r²SCAN gives the (100) face of Nb2RaO6 (space group P21/c) a surface energy of 0.8 J/m².

r²SCAN predicts that the (111) face of molybdenum diphosphide (space group Cmc21) has a surface energy of 1.6 J/m².